First-principles data

We ran r2SCAN ΔSCF on r2SCAN+rVV10 geometries on an S atom (in C6H5S; bonded to C, and to 2 Ru of the surface) of reacted PhSH (split into C6H5S (on O and Ru) and H (on Ru)) on Ru(0001) surface with a 1/4 ML p(2×2) oxygen adlayer in hcp hollow sites (coverage 0.99 per nm²) (remark: not checked against measurements; other products may be lower) and found that its core-level S 2p3/2 binding-energy shift (relative to S bonded to H and C in gaseous PhSH, after adding the adsorbate-free surface's work function) is -2.05 eV, its initial-state part of the S 2p3/2 shift (relative to S bonded to H and C in gaseous PhSH, after adding the adsorbate-free surface's work function) is 1.31 eV and its final-state (screening) part of the S 2p3/2 shift (relative to S bonded to H and C in gaseous PhSH, after adding the adsorbate-free surface's work function) is -3.36 eV.